vdW-DF-cx predicts that GaBNP (P3m1) (-4.5% biaxial strain in the (10-10) plane, other dimensions held) has an elastic strain energy of 72.31 meV atom⁻¹ and an avg. in-plane stress (+ = tension) of -23.75 GPa.

r2SCAN+rVV10 predicts that LaZnSi (P-6m2) (+3% biaxial strain in the (0001) plane, other dimensions held) has a density of states within about 0.2 eV of the Fermi energy of 0.614 states/eV per atom, an average band velocity magnitude at EF of 3.711 10⁵ m/s, an elastic strain energy of 26.72 meV atom⁻¹ and an avg. in-plane stress (+ = tension) of 6.121 GPa.

r²SCAN predicts that Al4CoNi (P2/m, monoclinic) has a volume of 12.8 Å³ per atom.

r2SCAN+SOC predicts that IrPtW2 (Pmm2, orthorhombic) has a volume of 15.0 Å³ per atom.

HSE12 gives CdSe (P42/mnm, tetragonal) (under +2.4% shear between [110] and [001]) a computed electronic band gap of 1.93 eV. In the lab, unstrained CdSe (hexagonal (α)) shows a band gap of 1.7 eV (direct).

MS1 predicts that C3N6Sc2 (C2/m, monoclinic) has a ΔHf of -0.70 eV atom⁻¹.

r²SCAN predicts that Cs2ScInTe4 (C2) has a ρ of 4.303 g/cm^3, a mean NN distance of 3.106 Å, an a-axis lattice constant of 8.594 Å, a lattice parameter b of 13.57 Å, a length of lattice vector c of 6.763 Å and a lattice angle β of the conventional cell of 113.7 degrees.

PBEsol gives Ta3Ti (P4/nmm, tetragonal) (cell parameters taken from TiV3) (remark: doubtful) an intrinsic resistivity at 300 K of 37.7 μΩ cm.

HSE06 predicts that LaGaSe2 (Pmc21) has a ΔHf of -1.57 eV atom⁻¹.

LDA gives LiHTe (Ama2) a volume of 20.9 Å³ per atom.

rVV10 gives BiSSb3Te5 (Pm, monoclinic) (uniaxial strain ε = -1.2% along [001]) a volume of 33.0 Å³ per atom.

PBEsol gives Mg3SeTe2 (Immm, orthorhombic) (remark: without LO-TO splitting) a highest phonon wavenumber at q = 0 (without LO–TO splitting) of 228 cm^-1.